PBE0-D3(BJ)/SMD//B3LYP-D4 run on Zr–N bond scission in ZrF3-NH2 (oxidized Zr nitride surface cluster) by aqueous H2O2 with retention of the O–O bond, with 3 extra explicit water molecules and 1 M etchant, route where the new group first attaches to the metal (remark: this method missed its lab check; includes the metal's uptake of water; the metal may hold too few waters) finished: Gibbs energy change ΔG for forming the prereaction complex from the separated reactants at 25 °C = -126.5 kJ/mol, free energy of the Zr–O bond-forming transition state TS1 relative to the isolated reactants at 25 °C = -105.0 kJ/mol, free-energy difference at 25 °C (first intermediate, with the bond intact and a non-water entering group attached to the metal, minus separated reactants) = -113.9 kJ/mol, relative Gibbs energy of TS2 (3 H transfers, 25 °C, separated reactants = 0) = -102.6 kJ/mol, Gibbs free energy of the second intermediate (bond intact, new non-water ligand on the metal) relative to the separated reactants at 25 °C = -144.3 kJ/mol, G(TS3, Zr-N breaking) − ΣG(isolated reactants) at 25 °C = -87.2 kJ/mol